{"compound": "Ra4Ba2Hf5TiO18", "space_group": "Amm2", "method": "r2SCAN", "static k value": 33}
{"compound": "MgTe", "space_group": "Fm-3m", "method": "r2SCANh", "static k value": 24, "lab value": "MgTe (β, wurtzite, P63mc): static permittivity = 6.1"}
{"compound": "SrLaZrTaO4N2", "space_group": "P21", "method": "HSE06", "static k value": 58}
{"compound": "AuSi2AsP2", "space_group": "Cmc21", "method": "HSEsol", "static k value": 15}
{"compound": "manganese titanium oxide Mn2TiO6", "space_group": "P42/mnm", "method": "r2SCAN+U, with HSE06's ε∞", "static k value": 30}
{"compound": "calcium magnesium manganese oxide CaMgMn2O4", "space_group": "Pmn21", "method": "r2SCAN, with HSE06's ε∞", "static k value": 8}
{"compound": "TaO2Br", "space_group": "P6/mmm", "method": "r2SCAN", "static k value": 21}
{"compound": "calcite LuBO3", "space_group": "R-3c", "method": "r2SCAN", "static k value": 12}
{"compound": "BiMgSiS4", "space_group": "P4/nnc", "method": "r2SCAN", "static k value": 14}
{"compound": "SrZnSiS4", "space_group": "P31", "method": "r2SCAN+rVV10", "static k value": 9}
{"compound": "lithium lanthanum aluminum selenide Li2LaAlSe4", "space_group": "I-42m", "method": "r2SCAN", "static k value": 16}
{"compound": "lithium hafnium tungsten nitride Li2HfWN4", "space_group": "Pc", "method": "r2SCAN", "static k value": 15}
{"compound": "lithium tungsten oxide Li2WO4", "space_group": "C2", "method": "r2SCANh", "static k value": 13, "lab value": "Li2WO4 (rhombohedral, R-3): static permittivity = 5.5 (ceramic, microwave frequency)"}
{"compound": "Ta3V5O20", "space_group": "P1", "method": "r2SCAN+U", "static k value": 39}
{"compound": "BaSO3", "space_group": "R3m", "method": "r2SCAN", "static k value": 10}
{"compound": "Mg2Mo3O8", "space_group": "P63mc", "method": "HSE06", "static k value": 11}